## magnesium oxide (Fm-3m, cubic), complex of titanium on the magnesium site and boron on the magnesium site
PBE0 results
remark: B_Mg–Ti_Mg(-2) has rearranged away from the named sites; the host may rearrange around B_Mg–Ti_Mg(-2); some electrons of B_Mg–Ti_Mg(-2) may be the host's own; B_Mg–Ti_Mg(-3) can rearrange into a lower defect; B_Mg–Ti_Mg(-3) has rearranged away from the named sites; the host may rearrange around B_Mg–Ti_Mg(-3); some electrons of B_Mg–Ti_Mg(-3) may be the host's own; B_Mg–Ti_Mg can rearrange into a lower defect
transition level above valence band (-2/-3): 6.45 eV

## Ca5Si2O11C (P21/c, monoclinic), (100) surface plane, O-terminated, with C beneath, from the bulk band edges
HSE results
electron affinity: 1.03 eV

## Hg3Rb2S4 (Ibam, orthorhombic), barium on the rubidium site, in the growth environment that most promotes this defect
r2SCAN+rVV10 with HSE06 band edges results
formation energy with Fermi level at valence band top (charge +1): -0.94 eV
formation energy with Fermi level at valence band top (charge -1): 3.63 eV

## Ga0.938Cu0.062N (P63mc), random alloy
r²SCAN results
mixing energy: 27.6 meV/atom
interaction parameter: 0.941 eV per shared site
net spin moment: 0.06 μB/atom
density: 6.09 g/cm³
volume above Vegard's law: 0.4 %

## AgGaTeS (I-42d, tetragonal), random alloy
HSE results
calculated band gap with spin-orbit coupling: 1.37 eV
calculated gap bowing: 1.27 eV
bowing with spin-orbit coupling: 1.20 eV

## BeCu2SiSe4 (I-42m, tetragonal), (102) surface plane, BeCu2SiSe4-terminated, with BeCu2SiSe4 beneath, from the bulk band edges
r²SCAN results
ionization energy: 5.12 eV

## Ba2YInTe5 (Cmc21), (100) surface, ending in half a plane of Ba2YInTe5 over Ba2YInTe5
r2SCAN+rVV10 results
outer atoms move out from slab middle (Ba): -0.18 Å
outer atoms move out from slab middle (Y): -0.56 Å
outer atoms move out from slab middle (In): -0.31 Å

## NiGd2O4 (I4/mmm, tetragonal), (103) surface plane, terminated by half a plane of O, with O and Gd beneath, from the bulk band edges
r2SCAN+U results
electron affinity: 2.70 eV

## type-II clathrate Ge (Fd-3m), interstitial H
HSE results
remark: further charges may be stable
transition level above valence band (+1/-1): 1.39 eV
transition level below conduction band (+1/-1): 0.03 eV

## cobalt dioxide (C2/m, monoclinic), (001) surface plane, O-terminated, with Co beneath, from the bulk band edges
HSE results
electron affinity: 7.04 eV

## MgTeO4 (P2/c, monoclinic), lithium on the magnesium site
HSE results
remark: further charges may be stable
transition level above valence band (0/-1): 0.91 eV
transition level below conduction band (0/-1): 2.71 eV

## potassium sulfamate (Pbcm, orthorhombic), (100) surface plane, O-terminated, with S beneath, from the bulk band edges
HSE results
ionization energy: 9.03 eV

## holmium oxysulfide (P-3m1, trigonal), (10-10) surface plane, terminated by half a plane of S, with HoO beneath
r²SCAN results
surface energy: 1.37 J/m²

## CuLaBaO3 (Cmcm, orthorhombic), (010) surface plane, Ba-terminated, with CuO2 beneath, from the bulk band edges
r²SCAN results
electron affinity: -0.03 eV

## Sn7Ir5 (I4mm, tetragonal), Ir and Sn on each other's sites, charge: 0
r²SCAN results
energy to exchange two nearby atoms: 3.11 eV

## Zr5Sn3B (P63/mcm), (10-10) surface, ending in Sn over Zr
r²SCAN results
surface energy: 1.41 J/m²

## Sr2LiNH2 (Pnma, orthorhombic), (101) surface plane, SrH-terminated, with H beneath
r²SCAN results
outer atoms move out from slab middle (H): -0.12 Å
outer atoms move out from slab middle (Sr): -0.15 Å

## filled skutterudite Ru4PrSb12, (100) surface plane, PrSb4-terminated, with 4 Sb beneath and, on the other side, terminated by 4 Sb, with 4 Ru beneath
r²SCAN results
mean surface energy: 0.90 J/m²
mean tensile surface stress averaged over directions: 0.1 N/m

## 3R-calcium digermanide (R-3m, rhombohedral), (10-14) surface plane, Ge-terminated, with Ca beneath
r²SCAN results
tensile surface stress averaged over directions: 0.9 N/m

## TiSi2O6 (C2/c, monoclinic), neodymium on the titanium site, in the growth environment that most promotes this defect
r2SCAN with HSE06 band edges results
remark: further charges may be stable
formation energy with Fermi level at valence band top (charge +1): 4.05 eV
formation energy with Fermi level at valence band top (charge 0): 3.20 eV
formation energy with Fermi level at valence band top (charge -1): 4.97 eV

## GeF2 (P212121), (010) surface, ending in half a plane of Ge over F, F, F, F, 2 Ge and F
r2SCAN+rVV10 results
calculated gap at face: 4.43 eV

## CuTi5Sb3 (P63/mcm, hexagonal), (10-10) surface plane, Sb-terminated, with Ti beneath
r²SCAN results
outer atoms move out from slab middle (Sb): 0.15 Å

## CuTi2 (I4/mmm, tetragonal), (101) surface plane, terminated by half a plane of Cu, with Ti beneath
r²SCAN results
surface energy: 2.32 J/m²

## Cd2TeSe (I-42d), Se vacancy
r2SCAN+rVV10 with HSE06 band edges results
remark: further charges may be stable
transition level above valence band (+2/0): 0.79 eV
transition level below conduction band (+2/0): 0.67 eV

## ULiBr4 (C2/m, monoclinic)
r2SCAN+rVV10 results
magnetic moment: 0.00 μB per atom

## NbSiSb (P4/nmm, tetragonal), (100) surface plane, NbSiSb-terminated, with NbSiSb beneath
r²SCAN results
tensile surface stress averaged over directions: 1.0 N/m

## Ba2OSe (Pmn21, orthorhombic), interstitial selenium
r2SCAN+rVV10 with HSE06 band edges results
remark: further charges may be stable
zero phonon line (hole capture at charge -2): 1.76 eV
relaxation energy (hole capture at charge -2): 1.22 eV

## AgMg2InS4 (I-42m), (110) surface, ending in AgInS2 over Mg2S2, from the bulk band edges
HSE results
ionization energy: 6.87 eV

## AlGaSr2Se5 (Cmc21, orthorhombic), iron on the gallium site
r2SCAN+rVV10 with HSE06 band edges results
emission width at 300 K (hole capture at charge -1): 0.34 eV

## BiCuBa (P63/mmc, hexagonal), (0001) surface plane, terminated by half a plane of Ba, with CuBi beneath
r2SCAN+rVV10 results
surface energy: 0.91 J/m²

## Mn3SbTe3 (P63/m, hexagonal), (11-20) surface plane, terminated by half a plane of Sb, with Mn beneath
r2SCAN+rVV10 results
outer atoms move out from slab middle (Sb): 0.05 Å

## wurtzite AlN (P63mc), B on Al's site next to a vacancy of Al
r²SCAN results
remark: B_Al–v_Al can rearrange into a lower defect
transition level above valence band (+1/0): 0.41 eV
transition level above valence band (0/-1): 1.49 eV
transition level above valence band (-1/-2): 2.05 eV
transition level above valence band (-2/-3): 2.44 eV